Computed values

The (010) surface of baddeleyite-type NbNO [P21/c] (5.0 Å film) was studied in SevenNet-0+D3(BJ) (machine-learned potential), where its surface energy equals 2.54 J/m².
The (11-20) surface of ZnMgSe2 [P3m1] (4.1 Å film) was studied in DFT-PBEsol, where its surface energy equals 0.37 J/m².
The (001) surface of η-Ta2N3 [Pnma] (8.1 Å film) was studied in DFT-PBEsol, where its surface energy equals 2.95 J/m².
Within DFT-PBEsol, the (11-20) surface of Al2NP [P3m1] (6.9 Å film) is found to have a surface energy of 0.48 J/m².
The (001) surface of SnGeO4 [I4_1/a] (8.0 Å film) was studied in DFT-PBE (remark: doubtful: it includes the strain energy of another functional's geometry), where its surface energy equals 0.46 J/m².
The (10-10) surface of MoN [P63/mmc] (9.8 Å film) was studied in DFT-r2SCAN (remark: doubtful: it includes the strain energy of another functional's geometry), where its surface energy equals 2.14 J/m².
Within DFT-r2SCAN, the (001) surface of FeSi-type AlPt (9.8 Å film) (remark: doubtful: it includes the strain energy of another functional's geometry) is found to have a surface energy of 1.55 J/m².
Within SCAN, the (001) surface of rutile-type CaBr2 [P42/mnm] (8.8 Å film) (remark: doubtful: it includes the strain energy of another functional's geometry) is found to have a surface energy of 0.36 J/m².
The (11-20) surface of SiC3 [R3m] (8.5 Å film) was studied in PBE+rVV10L (remark: doubtful: it includes the strain energy of another functional's geometry), where its surface energy equals 2.28 J/m².
Within DFT-PBE, the (110) surface of PdPtFe2 [Pmmm] (4.3 Å film) (remark: doubtful: it includes the strain energy of another functional's geometry) is found to have a surface energy of 1.64 J/m².
The (111) surface of Cu3Au-type Pt3Zn (6.8 Å film) was studied in DFT-PBE, where its surface energy equals 1.40 J/m².
Within RPBE, the (001) surface of tetragonal molybdenum dioxide (4.7 Å film) (remark: doubtful: it includes the strain energy of another functional's geometry) is found to have a surface energy of 1.19 J/m².